Calculated properties

LAK on r2SCAN geometries predicts that a Zn atom (neighbours O at 1.97, 2.01, 2.16 and 2.18 Å; nearest metal Ga at 2.68 Å; 1.9 Å from the defect) at an O vacancy holding one H (charge 0; as H on metal; the missing O was bonded to 1 In, 1 Ga and 1 Zn; nearest metals Ga at 1.9 Å, Zn at 1.9 Å, In at 2.5 Å, Ga at 2.6 Å and In at 2.9 Å) in a-InGaZnO₄ (remark: a learned potential made the glass; it may ionize in a larger cell; this form is never the stable one in HSE06) has a s-like net spin within the atom's PAW radius of 0.027 electrons, a p contribution to the atom's net spin in its projector augmented-wave (PAW) sphere of 0.035 electrons and a d component of the site-projected spin magnetisation (PAW sphere) of 0.015 electrons.
DD-r2SCAN predicts that a Sb-for-In substitution (Sb_In) in indium phosphide (ground-state configuration in each charge state) has a (2+/+) level relative to the valence band maximum of 0.83 eV, a dε(+2/+1)/dP, referenced to the VBM of 16 meV/GPa and a pressure coefficient of EC − ε(+2/+1) of 71 meV/GPa.